Q: What does HSE06 (partly with r²SCAN force constants) + T-matrix and Boltzmann transport give for the Mg_Hf defect in monoclinic hafnium oxide (P2_1/c, monoclinic) (charge -2, no free-carrier scattering, 1e20 defects/cm³) (remark: the same calculation in r2SCAN missed its lab check on dopants that give free carriers; the defect's scattering is probably a little low; the host's anharmonic force constants fit less well than usual)?
A: The average phonon-defect scattering rate at 1.5 THz is 5.1 ns⁻¹, the average phonon-defect scattering rate at 2 THz is 18 ns⁻¹, the average phonon-defect scattering rate at 3 THz is 47 ns⁻¹, the average phonon-defect scattering rate at 4 THz is 64 ns⁻¹, the average phonon-defect scattering rate at 6 THz is 75 ns⁻¹ and the average phonon-defect scattering rate at 8 THz is 94 ns⁻¹.

Task: estimate the TASK on r²SCAN geometries result for 3C-SiC (F-43m) with Al on 1.56% of the Si sites (7.6×10²⁰ cm⁻³) (periodic array of neutral dopants, at the undoped r2SCAN lattice, no spin-orbit coupling) (remark: not checked against measurements).
Answer: impurity potential seen by holes 0.14 eV from E_V at a crystal momentum transfer of 0.62 Å⁻¹ (rms matrix element × V_cell) 20 eV Å³

Task: estimate the r²SCAN+rVV10 result for the band of the umbrella of CH3 bonded to Si (9 modes per cell) on amorphous SiO2 with 2.1 OSiMe3 and 2.1 OH per nm² (1.5 nm² cell) (remark: not checked against measurements; one small patch, and a learned potential made the glass).
Answer: infrared intensity per cell for polarization perpendicular to the surface 60 km/mol

Task: estimate the r²SCAN-D4//ωB97X-D3(BJ) result for dissociative electron attachment to gas-phase MnCl(CO)3 yielding Mn(CO)3⁻ + Cl (remark: not checked against measurements; the double hybrid and the other functionals disagree; a ground state's spin is unsure).
Answer: thermochemical reaction threshold ΔE(0 K) 2.69 eV